Calculated properties

crystal  symmetry  system  measured  theory  remark  result
(101)-oriented Hf3Zn2 surface  P4/mmm  9.5-Å-thick slab  -  PET-OMat-S (machine-learned potential)  -  specific surface energy 1.70 J/m^2
ordered inverse spinel Zn2TiO4  -  -  formation enthalpy -1649.8 kJ/mol (tetragonal, 298 K)  SCAN+rVV10  doubtful: it includes the strain energy of another functional's geometry  E_form -2.44 eV per atom
ScTiSi  -  (001) film, approximately 7 Å thick, indexed in the ordered unit cell, with Zr on the outermost Sc sites  -  DFT (PBEsol)  -  E_vac − EF 3.27 eV
Sc2Te3  R-3c  (0001) surface, 9.9 Å film  -  hybrid DFT (HSE06)  -  VBM depth below vacuum 5.85 eV